DFT results

| Formula | Symmetry | System | Theory | Remark | Defect formation energy relative to the lowest-energy P site at the Co-rich limit where a native defect becomes spontaneous [eV] | Defect formation energy relative to the lowest-energy P site at the Si-rich limit where a native defect becomes spontaneous [eV] | E_f − E_f,min for P sites at mid-range chemical potentials [eV] |
|---|---|---|---|---|---|---|---|
| CoSi | P213 | P interstitial (P(i)) | RPBE | not checked against measurements; a host atom left its site as it relaxed; may not be converged with the cell's size | 6.55 | 4.83 | 5.69 |